{"formula": "Sr₂HoCu₂GaO₇", "sg": "No. 46", "xc": "r2SCAN", "total magnetic moment without the 4f contribution [μB per formula unit]": 0.00}
{"formula": "K2TbPuTe4", "sg": "P2/m", "xc": "r2SCAN+rVV10", "total magnetic moment without the 4f contribution [μB per formula unit]": 0.00}
{"formula": "HoFe₆Ga₆", "sg": "No. 71", "xc": "r2SCAN", "total magnetic moment without the 4f contribution [μB per formula unit]": 13.07, "magnetization excluding 4f moments [T]": 0.83, "Fermi-level spin polarization in percent (4f moments excluded)": 49}
{"formula": "PmCmV₂O₈", "sg": "No. 119", "xc": "r2SCAN", "total magnetic moment without the 4f contribution [μB per formula unit]": 7, "magnetization excluding 4f moments [T]": 0.48}